Computed values

At the LDA level, PdNiGeSi (Pmc2_1) shows a frequency of the lowest Γ-point optical mode (negative values denote imaginary frequencies) of 120.4 cm^-1.
At the PBEsol level, In2PAs (I-42d) (remark: doubtful: it includes the strain energy of another functional's geometry) shows a ΔH_f of -0.19 eV atom⁻¹.